DFT results

We ran r2SCAN and r2SCAN+rVV10 on Cs3Ho2Br9 (R-3c) and found that its static dielectric constant κ is 7. When PtVO4 (I4_1md) (at a temperature of 300 K) is calculated with r2SCAN, the frequency below which phonons contribute 50% of κ_L is 79 cm⁻¹ and the frequency below which phonons contribute 90% of κ_L is 172 cm⁻¹.